{"formula": "bare Ge(100) in the p(2×2) buckled-dimer reconstruction", "case": "surface Ge atom (bonded to 3 Ge, and to Cl of the adsorbate; 0.5 Å below the adsorbate-free surface's top heavy atom; one of 2 alike) beside the adsorbed product of the step MoO2Cl* → MoO2* + Cl* (earlier: MoO2Cl2 dissociates at its bond to Cl), coverage = 0.78/nm2", "xc": "HSE06 ΔSCF on r2SCAN+rVV10 geometries", "remark": "its lab check passed, but had no case like this; a 3p hole stands in for the 3d one; the product may have lower forms", "core-level Ge 3d5/2 binding energy (from the vacuum level of the adsorbate-free surface, calibrated to one measured line) [eV]": 34.39, "core-level Ge 3d5/2 binding-energy shift (relative to the substrate's own line) [eV]": 0.57}